Q: What does r2SCAN give for a complex of a substitutional N impurity at the O site and a substitutional Na impurity at the Zn site in zinc monoxide (q = +4, point group C1) (remark: further local modes may be missing)?
A: The average distance between the defect N atom and 2 neighboring O atoms is 1.257 Å and the net μ_spin is 0 μ_B.